Calculated properties

When a surface Co atom (bonded to 9 Co, and to 2 C of the adsorbate; 0.2 Å above the adsorbate-free surface's top heavy atom) beside reacted AlEt3 (split into C4H10Al (on Co) and C2H5 (on Co)) on bare Co(0001) (coverage 1.19 per nm²) is calculated with r2SCAN ΔSCF on r2SCAN+rVV10 geometries (remark: its lab check passed, but had no case like this; other products may be lower; about the mean of a spin-split line), the XPS chemical shift of Co 2p3/2 from the substrate component is -0.05 eV, the ΔBE_initial(Co 2p3/2) vs. substrate peak is -0.15 eV and the final-state (screening) contribution to the Co 2p3/2 binding energy shift from the substrate line is 0.10 eV.
When a surface Co atom (bonded to 2 H and 7 Si; 0.3 Å below the adsorbate-free surface's top heavy atom) beside reacted H2 (split into 2 × H (on Co and Si)) on adsorbate-free CoSi2(111) cut to expose an intact Si-Co-Si sandwich layer (at a coverage of 0.91/nm²) is calculated with PBEsol ΔSCF on r2SCAN+rVV10 geometries (remark: its lab check passed, but had no case like this; other products may be lower), the XPS chemical shift of Co 2p3/2 from the substrate component is 0.08 eV.